Calculated properties

Calculations on tetragonal Ag₂Mg₄Sr (#136) with PET-MAD-S 1.6 (machine-learned potential) yield an average volume per atom of 23.7 Å3/atom.
With HSE12s, we obtain for a (001) thin film of Al₂Ni₂Co (about 7 Å thick (on the ordered crystal's own axes), with Pt for the outermost Ni) a calculated bandgap of 0.00 eV.
With HSE06 hybrid DFT, we obtain for the (100) surface of tetragonal Ir₂YP₂ (#129) (4.1 Å film) a calculated bandgap of 0.00 eV.
Calculations on yttrium on the calcium site (Y_{Ca}) in orthorhombic Lu₂CaO₄ (#63) (1 in 4) with r2SCAN meta-GGA yield a unit-cell edge length a of 3.219 Å, a b-axis lattice constant of 10.74 Å, a lattice constant c of 10.70 Å, a mean distance between the dopant and its 6 nearest neighbours of 2.371 Å and a ΔV/V (per-atom volumes) of -0.886 %.
With DFT-LDA, we obtain for the (100) surface of tetragonal Pb₂CsF₅ (#139) (11.8 Å film) (remark: doubtful: it includes the strain energy of another functional's geometry) an E_surf of 0.37 J m⁻².
Calculations on a neutral Ag vacancy in SrYAgSe3 (C2/m) (36-atom cell) with r2SCAN meta-GGA yield a calculated largest spacing between adjacent energy levels near the Fermi level of 1.290 eV and a calculated gap between the highest occupied and lowest unoccupied levels of 0.000 eV.
Calculations on the (110) surface of MnFe3Ni2 (P4mm) (8.0 Å film) with HSE12s yield a net spin moment of 2.63 μB per atom.
Calculations on a neutral Sc vacancy (next to 2 Al, 6 Mg and 6 Sc) in Mg5Sc6Al (Cmmm) (36-atom cell) with r2SCAN+rVV10 yield a N(E) within ~0.4 eV of E_F of 0.915 states/eV per atom.
With PET-OMAD-S (machine-learned potential), we obtain for the (110) surface of monoclinic RhNb (#11) (9.5 Å film) an E_surf of 2.25 J m⁻².
With DFT-LDA, we obtain for oxygen on the sulfur site (O_{S}) in rhombohedral BiCa₂S (#166) (1 in 7) (remark: doubtful: it includes the strain energy of another functional's geometry) a ΔE_sub of -1.21 eV.
With DFT-LDA, we obtain for neutral interstitial fluorine (Fᵢ) in trigonal PbLaCsF₆ (#143) (27-atom cell) (remark: doubtful) a total spin moment per cell of 0.000 μB and a largest local magnetic moment (spin contribution) of 0.000 μB.
Calculations on a neutral Pd vacancy (site 5 of 5) in Y3Pd12Bi (P4/mmm) (32-atom cell, from the pure elements) with r2SCAN+SOC yield an energy of formation of 1.16 eV.